Computed values

[PET-MAD-S 1.6 (machine-learned potential)] Rb2CaCl2I2 (I4/mmm): bulk modulus K = 16 GPa
[HSE06] Lu2YAlO6 (R-3), fixed La2YAlO6 cell: calculated smallest valence-to-conduction band gap at the same k-point = 5.285 eV
[EAM (force field)] AlMo5W3 (Imm2): bulk modulus K = 261 GPa
[PBEsol+DMFT] A15 V3Au: maximum dynamically screened moment of a d shell in the paramagnetic state = 0.543 Bohr magnetons, largest instantaneous d-shell moment m_inst = 1.996 Bohr magnetons, quasiparticle mass renormalisation = 1.531
[LDA] NaCu3ZrSe2S2 (Cmm2): formation energy per atom = -0.75 eV atom⁻¹
[PBEsol] RbGeO (I4/mmm), at 2 GPa: electronic density of states near the Fermi level (within about 0.2 eV) = 0.186 states/eV per atom
[MACE-MPA-0 (machine-learned potential)] Sc4Fe2O (I4/mmm): lowest optical-branch frequency at the BZ center (negative for an imaginary mode) = 48.01 cm-1
[r²SCAN+D3(BJ)] C12H12Sb2S2 (P-1), at 3 GPa: volume per atom = 10.7 Å3/atom
[PBEsol] Ru2CoPt4Cu (P4/mmm), -1.5% isotropic strain within the (001) plane: net magnetization = 0.47 μB per atom
[r²SCAN+D3(BJ)] W2ReSSe5 (Cm), -3% isotropic strain within the (001) plane: volume per atom = 19.2 Å3/atom
[HSE06] Ti2SiGeO8 (I-4m2): calculated smallest valence-to-conduction band gap at the same k-point = 4.453 eV
[HSE06] SrCa5Ir2O12 (P1): calculated E_gap = 1.59 eV
[r²SCAN+rVV10] MgIn2S4 (R-3m): m_e* = 0.20 mₑ
[rev-vdW-DF2] InB2N2As (Fmm2): formation energy per atom = -0.22 eV atom⁻¹
[BEEF-vdW] Y4Sc3 (I4/mmm): formation energy per atom = 0.06 eV atom⁻¹
[PBEsol] Hf3Pt (Pm-3n): formation energy per atom = -0.56 eV atom⁻¹